{"formula": "LaTeO", "sg": "Cmce", "xc": "GGA-PBEsol", "volume [A^3/atom]": 22.9}
{"formula": "intermetallic WCo4Cu", "sg": "F-43m, No. 216", "xc": "DFT-LDA", "average DOS within approximately ±0.4 eV of the Fermi level [states/eV per atom]": 1.279}